Computed values

* LiCe2AgO2Te2 in P-4m2: r2SCAN electron effective mass 2.80 m_e